With rev-vdW-DF2, we obtain for H atom transfer from adsorbed CH3NH2 to the Al-terminated Al3Ta(110) surface, leaving CH2NH2* (remark: not checked against measurements) a reaction energy (each species adsorbed separately) of 0.42 eV.